Computed values

formula; symmetry; theory; remark; frequency of the lowest Γ-point optical mode (negative values denote imaginary frequencies) [cm⁻¹]
ordered AlZrSe₁.₅S₁.₅; Pm; MACE-MPA-0 (machine-learned potential); -; 73.41
AgCu₂PSe₄; P4̄2m; MACE-MPA-0 (machine-learned potential); -; 25.36
TiPbSe; P4/nmm; DFT-PBEsol; -; -48.25
C₂₀H₂₀F₆O₄PS₁₂; P1̄; r2SCAN+D3(BJ); -; 36.28
ZnIn₂; Fm3̄m; hybrid DFT (HSE06); -; 97.57
Ti₅TaSb₂; P4̄m2; MACE-MPA-0 (machine-learned potential); -; 91.93
WPt₆Ga; P4/mmm; PET-OMat-S (machine-learned potential); -; 67.74
Mn₂CoGe; P4/mmm; HSE03; doubtful: it relaxed to a cell whose proportions differ from the given one's by over 8%; 146.3